DFT results

near-interface C_O plus F in an a-SiO2/a-InGaZnO4 stack (4.0 Å into the amorphous InGaZnO4 from interface 1) was studied in HSE06 (remark: one site in one model; includes a wider rearrangement of the stack; an unsure charge correction; not checked against measurements), where its binding energy (positive if bound) relative to interstitial F 5.1 Å into the amorphous InGaZnO4 (Fermi level at the VBM of amorphous InGaZnO4) equals 1.12 eV, its binding energy (positive if bound) relative to interstitial F 5.1 Å into the amorphous InGaZnO4 (Fermi level at mid-gap of amorphous InGaZnO4) equals 1.12 eV and its binding energy (positive if bound) relative to interstitial F 5.1 Å into the amorphous InGaZnO4 (Fermi level at the CBM of amorphous InGaZnO4) equals 1.09 eV.